## Mg2InSbN4 in Pmn21
r2SCAN results
bulk modulus: 131 GPa

## As1 F5 Sr1 in #57
r2SCAN results
calculated band gap: 5.85 eV

## Al1 Au1 Ti1 in #194, (10-12) facet
r2SCAN results
work function: 4.24 eV

## Bi1 O4 Zr1 in #2
r2SCAN results
remark: the crystal is unstable
energy to give off O2: -1.57 eV per molecule

## B4 F2 O6 Sr1 in #2
diffusion Monte Carlo on cohesion (with LDA's fixed nodes) results
cohesive energy by diffusion Monte Carlo: 6.39 eV per atom

## Ba2AuBi in Fm-3m
r2SCAN results
electronic permittivity by r2SCAN: 16.85

## Ni2 P1 Sn1 in #62
r2SCAN results
density: 7.65 g/cm³
energy above competing phases: -2 meV/atom
cohesive energy: 4.38 eV/atom
states at Fermi level: 0.30 per eV per atom

## As1 O5 P1 in #19
r2SCAN results
density: 3.92 g/cm³
energy above competing phases: -76 meV/atom
cohesive energy: 4.67 eV/atom

## Ge1 O4 Si1 in #20
r2SCAN results
density: 3.18 g/cm³
energy above competing phases: 51 meV/atom
cohesive energy: 5.69 eV/atom

## Au3 Ba6 In1 in #38
r2SCAN results
shear modulus: 6 GPa
Young's modulus: 18 GPa

## Ca4 Mn1 O5 in #87
r2SCAN+U results
density: 3.72 g/cm³
energy above competing phases: 16 meV/atom

## Bi2 In2 La1 in #194
r2SCAN+rVV10 results
net magnetic moment: 0.00 μB per atom

## Sb1 Sc1 Te3 in #160
r2SCAN results
volume: 32.2 Å³ per atom

## Co3 Mn2 Si1 in #194, (10-11) facet
r2SCAN results
surface energy: 2.18 J/m²

## K2 Na2 P2 Zn1 in #166
HSE06 results
calculated band gap: 1.49 eV

## P2 Sc3 in #62, spin polarisation off
r2SCAN results
bulk modulus: 101 GPa